Simulation summary

Nb3N(010) surface [Pnma, No. 62] by DFT-LDA -> E_surf 2.75 J m-2